DFT results

HSE06+D3(BJ) predicts that a neutral Nb-on-W antisite (site 3 of 3) in NbW3S5Se3 in P3m1 (36-atom cell) has a near-Fermi-level density of states (DOS, window half-width ≈ 0.4 eV) of 0.227 states/eV per atom.